DFT results

formula & space group & method & K$_0$ [GPa] \\
\hline
BaTi$_2$Sb$_2$ & I4/mmm & DFT (r2SCAN) & 44 \\